Calculated properties

| Formula | Space group | Case | Theory | Result |
|---|---|---|---|---|
| ScMgPd₂Ga₂ | P3̄m1, trigonal | (101̄1) surface, outermost layer Pd, subsurface Ga and, on the other side, outermost layer Mg, subsurface Pd | r2SCAN | surface energy γ̄ (mean of top and bottom surfaces) 1.37 J m⁻²; isotropic part of the mean tensile surface stress 0.7 N/m |
| palladosilicide (palladium silicide) | - | (0001) surface, outermost layer Pd₃Si₂, subsurface Pd₃Si and, on the other side, outermost layer Pd₃Si, subsurface Pd₃Si₂ | r2SCAN | surface energy γ̄ (mean of top and bottom surfaces) 1.60 J m⁻²; isotropic part of the mean tensile surface stress 0.9 N/m |
| Nb₂Ru₃Ge₂ | R3m, rhombohedral | (101̄1) surface, outermost layer half a layer of Ge, subsurface Ru, Nb, Ru, Ge and Ru and, on the other side, outermost layer half a layer of Ge, subsurface Nb | r2SCAN | surface energy γ̄ (mean of top and bottom surfaces) 2.40 J m⁻²; isotropic part of the mean tensile surface stress 2.6 N/m |
| MgCr₆P₄ | P6̄m2, hexagonal | (101̄0) surface, outermost layer half a layer of Mg, subsurface Cr and, on the other side, outermost layer half a layer of Mg, subsurface 2 Cr | r2SCAN | surface energy γ̄ (mean of top and bottom surfaces) 1.44 J m⁻²; isotropic part of the mean tensile surface stress -0.5 N/m |
| Sc₂RuAl₃ | P6₃/mmc, hexagonal | (0001) surface, outermost layer Sc, subsurface Ru and, on the other side, outermost layer 3 Al, subsurface Sc | r2SCAN | surface energy γ̄ (mean of top and bottom surfaces) 2.05 J m⁻²; isotropic part of the mean tensile surface stress 2.1 N/m |
| Sr₂CoF₆ | P2₁/c, monoclinic | (001) surface, outermost layer F, subsurface Co and, on the other side, outermost layer F, subsurface Sr₂F₂ | r2SCAN+U | surface energy γ̄ (mean of top and bottom surfaces) 0.75 J m⁻²; empty surface state depth below EC 0.13 eV; isotropic part of the mean tensile surface stress 0.0 N/m |
| Zn₃GaAlSe₆ | R3, rhombohedral | (112̄0) surface, outermost layer GaAlSe₃, subsurface Zn₂Se₃ and, on the other side, outermost layer Zn, subsurface Zn₂Se₃ | r2SCAN | surface energy γ̄ (mean of top and bottom surfaces) 0.47 J m⁻²; filled surface-state level above Ev 0.82 eV; isotropic part of the mean tensile surface stress -0.1 N/m |
| LaCr2Si2C | P4/mmm | (001) surface, ending in La over Si and, on the other side, ending in Si over Cr2C | r2SCAN | surface energy γ̄ (mean of top and bottom surfaces) 1.53 J m⁻²; isotropic part of the mean tensile surface stress 1.4 N/m |
| Ba₂ZnSe₃ | Pnma, orthorhombic | (001) surface, outermost layer Ba, subsurface Se and, on the other side, outermost layer Zn, subsurface Se | r2SCAN+rVV10 | surface energy γ̄ (mean of top and bottom surfaces) 0.56 J m⁻²; filled surface-state level above Ev 0.14 eV; isotropic part of the mean tensile surface stress 0.5 N/m |
| Ba₃P₂O | Pbam, orthorhombic | (100) surface, outermost layer Ba, subsurface O and, on the other side, outermost layer Ba, subsurface P | r2SCAN+rVV10 | surface energy γ̄ (mean of top and bottom surfaces) 0.79 J m⁻²; isotropic part of the mean tensile surface stress 1.0 N/m |
| CuMnHfSe₄ | Imma, orthorhombic | (110) surface, outermost layer MnHfSe₃.₅ (out of MnHfSe₄), subsurface Cu and, on the other side, outermost layer 0.5 Se (out of MnHfSe₄), subsurface Cu | r2SCAN | surface energy γ̄ (mean of top and bottom surfaces) 0.59 J m⁻²; isotropic part of the mean tensile surface stress 0.7 N/m |
| Sr₂Bi₂Ti₂OF₂ | I4/mmm, tetragonal | (001) surface, outermost layer Bi, subsurface Ti₂O and, on the other side, outermost layer Sr, subsurface 2 F | r2SCAN | surface energy γ̄ (mean of top and bottom surfaces) 1.05 J m⁻²; isotropic part of the mean tensile surface stress 1.2 N/m |
| Mn₃Cr₂Te₈ | P3̄m1, trigonal | (101̄0) surface, outermost layer 2 Te, subsurface MnCr₂ and, on the other side, outermost layer 2 Te, subsurface 2 Mn | r2SCAN+rVV10 | surface energy γ̄ (mean of top and bottom surfaces) 0.63 J m⁻²; isotropic part of the mean tensile surface stress 0.5 N/m |
| MnPd₇P₂ | I4/mmm, tetragonal | (001) surface, outermost layer 2 Pd, subsurface P and, on the other side, outermost layer P, subsurface 2 Pd | r2SCAN | surface energy γ̄ (mean of top and bottom surfaces) 1.17 J m⁻²; isotropic part of the mean tensile surface stress 1.7 N/m |
| tantalum ditelluride (TaTe₂) | R3m, rhombohedral | (0001) surface, outermost layer Te, subsurface Ta | r2SCAN+rVV10 | surface energy γ̄ (mean of top and bottom surfaces) 0.19 J m⁻²; cleavage energy 23.9 meV/Å²; isotropic part of the mean tensile surface stress 0.0 N/m |
| Gd11Y5O24 | C2 | (110) surface, ending in GdO2 over O, 2 Y, O, GdO2 and GdO3 and, on the other side, ending in YO3 over 2 Gd | r2SCAN | surface energy γ̄ (mean of top and bottom surfaces) 1.26 J m⁻²; filled surface-state level above Ev 0.26 eV; empty surface state depth below EC 0.56 eV; isotropic part of the mean tensile surface stress 0.2 N/m |
| Na₂YbCdSb₂ | Pmc2₁, orthorhombic | (001) surface, outermost layer half a layer of Na, subsurface Cd and, on the other side, outermost layer half a layer of Na, subsurface Yb | r2SCAN+rVV10 | surface energy γ̄ (mean of top and bottom surfaces) 0.72 J m⁻²; isotropic part of the mean tensile surface stress 0.0 N/m |
| TbZnSn | P6₃/mmc, hexagonal | (0001) surface, outermost layer Tb, subsurface Zn and, on the other side, outermost layer Zn, subsurface Sn | r2SCAN | surface energy γ̄ (mean of top and bottom surfaces) 1.41 J m⁻²; isotropic part of the mean tensile surface stress -0.4 N/m |
| Ba₂Nd₂Co₄O₁₁ | Pmmm, orthorhombic | (001) surface, outermost layer Nd, subsurface Ba and, on the other side, outermost layer Co₂O₄, subsurface Nd | r2SCAN | surface energy γ̄ (mean of top and bottom surfaces) 1.29 J m⁻²; isotropic part of the mean tensile surface stress 2.0 N/m |
| TmRh₃B | Pm3̄m, cubic | (110) surface, outermost layer TmRhB, subsurface 2 Rh and, on the other side, outermost layer 2 Rh, subsurface TmRhB | r2SCAN | surface energy γ̄ (mean of top and bottom surfaces) 2.31 J m⁻²; isotropic part of the mean tensile surface stress 1.3 N/m |
| PbIn₂S₄ | Pnma, orthorhombic | (101) surface, outermost layer S, subsurface In and, on the other side, outermost layer S, subsurface InS, S and PbS | r2SCAN | surface energy γ̄ (mean of top and bottom surfaces) 0.49 J m⁻²; filled surface-state level above Ev 0.39 eV; isotropic part of the mean tensile surface stress 0.8 N/m |
| Nd₃ReO₇ | Cmcm, orthorhombic | (001) surface, outermost layer Nd₂O₃, subsurface 2 O and, on the other side, outermost layer 2 O, subsurface NdRe | r2SCAN | surface energy γ̄ (mean of top and bottom surfaces) 1.31 J m⁻²; isotropic part of the mean tensile surface stress -0.8 N/m |
| ZrNbO₄ | I4₁md, tetragonal | (101) surface, outermost layer O, subsurface NbO₂, O and Nb and, on the other side, outermost layer Zr, subsurface O | r2SCAN | surface energy γ̄ (mean of top and bottom surfaces) 1.48 J m⁻²; isotropic part of the mean tensile surface stress 1.7 N/m |
| AsS₂ | P2₁, monoclinic | (212̄) surface, outermost layer S (out of AsS₂), subsurface S, half a layer of As₄S₆, S and As₂S₂ and, on the other side, outermost layer 2 S, subsurface half a layer of As₄S₆, S, AsS (out of AsS₂) and AsS | r2SCAN+rVV10 | surface energy γ̄ (mean of top and bottom surfaces) 0.23 J m⁻²; isotropic part of the mean tensile surface stress 0.0 N/m |
| SrNiGe3 | I4mm | (001) surface, ending in half a plane of Sr over Ge and, on the other side, ending in half a plane of Sr over Ni | r2SCAN | surface energy γ̄ (mean of top and bottom surfaces) 1.11 J m⁻²; isotropic part of the mean tensile surface stress 0.1 N/m |
| Ca4NiO6 | R-3c | (10-11) surface, ending in Ca over O and, on the other side, ending in O over 2 Ca | r2SCAN+U | surface energy γ̄ (mean of top and bottom surfaces) 1.38 J m⁻²; filled surface-state level above Ev 0.59 eV; empty surface state depth below EC 0.29 eV; isotropic part of the mean tensile surface stress 0.8 N/m |
| Y₂Cu₂In | P4/mbm, tetragonal | (110) surface, outermost layer half a layer of Y, subsurface 2 In and, on the other side, outermost layer half a layer of Y, subsurface Cu | r2SCAN | surface energy γ̄ (mean of top and bottom surfaces) 1.36 J m⁻²; isotropic part of the mean tensile surface stress 0.8 N/m |
| MnPt₈ | I4/mmm, tetragonal | (100) surface, outermost layer half a layer of Pt, subsurface 3 Pt and, on the other side, outermost layer half a layer of Pt, subsurface MnPt₂ | r2SCAN | surface energy γ̄ (mean of top and bottom surfaces) 2.04 J m⁻²; isotropic part of the mean tensile surface stress 2.9 N/m |
| FeNi₇ | Fm3̄m, cubic | (100) surface, outermost layer 4 Ni, subsurface FeNi₃ and, on the other side, outermost layer FeNi₃, subsurface 4 Ni | r2SCAN | surface energy γ̄ (mean of top and bottom surfaces) 2.57 J m⁻²; isotropic part of the mean tensile surface stress 2.3 N/m |
| Heusler Co₂TiGa | - | (111) surface, outermost layer Ti, subsurface Co and, on the other side, outermost layer Co, subsurface Ga | r2SCAN | surface energy γ̄ (mean of top and bottom surfaces) 2.67 J m⁻²; isotropic part of the mean tensile surface stress 2.2 N/m |
| ordered V₂Ga₀.₅Al₀.₅N | P6̄m2, hexagonal | (101̄1) surface, outermost layer half a layer of N, subsurface Ga and, on the other side, outermost layer half a layer of N, subsurface Al | r2SCAN | surface energy γ̄ (mean of top and bottom surfaces) 1.98 J m⁻²; isotropic part of the mean tensile surface stress 1.4 N/m |
| CuZn₃InS₅ | P1, triclinic | (021̄) surface, outermost layer CuZn₃InS₅, subsurface S and, on the other side, outermost layer CuZn₃InS₄, subsurface S | r2SCAN | surface energy γ̄ (mean of top and bottom surfaces) 0.49 J m⁻²; filled surface-state level above Ev 0.21 eV; isotropic part of the mean tensile surface stress 0.1 N/m |